lithium lanthanum silver oxide (LiLa4AgO8) in Cmmm
functional: r2SCAN shifted to the HSE06 gap
refractive index at long wavelengths: 2.15
electronic permittivity: 4.62
refractive index at 589 nm: 2.25
birefringence at long wavelengths: 0.233
birefringence at 589 nm: 0.315
onset of direct absorption at 1 per μm: 2.71 eV

sodium zinc tin phosphide (Na2Zn3SnP4) in Cm
functional: r2SCAN shifted to the HSE06 gap
refractive index at long wavelengths: 2.96
electronic permittivity: 8.78
refractive index at 589 nm: 3.29
birefringence at long wavelengths: 0.258
birefringence at 589 nm: 0.262
onset of direct absorption at 1 per μm: 1.76 eV

cesium bismuth beryllium bromide (CsBiBe2Br8) in R-3
functional: r2SCAN shifted to the HSE06 gap with spin–orbit coupling
refractive index at long wavelengths: 2.08
electronic permittivity: 4.31
refractive index at 589 nm: 2.24
birefringence at long wavelengths: 0.027
birefringence at 589 nm: 0.055
onset of direct absorption at 1 per μm: 2.62 eV

monoclinic ilvaite CaFe3Si2O8(OH)
functional: r2SCAN+U shifted to the HSE06 gap
refractive index at long wavelengths: 1.94
electronic permittivity: 3.78
refractive index at 589 nm: 1.72
birefringence at long wavelengths: 0.206
birefringence at 589 nm: 0.676
onset of direct absorption at 1 per μm: 1.67 eV
experiment: refractive index 1.89 (ilvaite, at 589 nm, mean index)

Mg7(HAsO4)4(AsO4)2 in P-1
functional: r2SCAN shifted to the HSE06 gap
refractive index at long wavelengths: 1.66
electronic permittivity: 2.77
refractive index at 589 nm: 1.68
birefringence at long wavelengths: 0.032
birefringence at 589 nm: 0.033
Abbe number: 60

CrPaSi2O8 in I-4m2
functional: r2SCAN+U shifted to the HSE06 gap
refractive index at long wavelengths: 2.00
electronic permittivity: 4.01
refractive index at 589 nm: 2.07
birefringence at long wavelengths: 0.007
birefringence at 589 nm: 0.032
Abbe number: 17

sodium nickel fluoride (Na4NiF6) in R-3c
functional: r2SCAN+U shifted to the HSE06 gap
refractive index at long wavelengths: 1.39
electronic permittivity: 1.94
refractive index at 589 nm: 1.40
birefringence at long wavelengths: 0.003
birefringence at 589 nm: 0.003
Abbe number: 81

tetragonal silver(II) oxide
functional: r2SCAN shifted to the HSE06 gap
refractive index at long wavelengths: 3.70
electronic permittivity: 13.7
refractive index at 589 nm: 3.47
birefringence at long wavelengths: 1.012
birefringence at 589 nm: 0.038
onset of direct absorption at 1 per μm: 1.13 eV